{"formula": "bare TiN(100) slab", "case": "reaction MoCl5 → MoCl4* + Cl* at a full inhibitor layer of ethanol (bound by EtOH → C2H5O* + ½ H2; 6.7 per nm²), 1.78 nm² cell, gas at 10 Pa", "xc": "transition-state theory on r2SCAN+rVV10", "remark": "not checked against measurements; a product has no bond to the surface, and might desorb; an unconfirmed saddle; each molecule is taken to wait as the bound ion; with estimated vibrations", "log10(k_−1/s⁻¹) for the reverse step at 400 °C": 6.7}